PBEsol run on CdZn2S3 (space group No. 156) finished: m_e* = 0.15 m_0
rSCAN run on Au2S (space group No. 224), at 1 GPa finished: m_e* = 0.21 m_0
PBE+U run on delafossite ScCuO2 (space group No. 166) finished: m_e* = 0.67 m_0
PBE run on YGaN2 (space group No. 115), +0.75% biaxial strain in the (110) plane finished: m_e* = 0.22 m_0
LDA run on In2AlPAs2 (space group No. 119) finished: m_e* = 0.05 m_0
PW91 run on rutile HfO2 (space group P42/mnm) finished: m_e* = 0.72 m_0
WC run on InAlSb2 (space group P3m1) finished: m_e* = 0.04 m_0
PBE run on antifluorite Li2Se (space group Fm-3m), at 3 GPa finished: m_e* = 0.36 m_0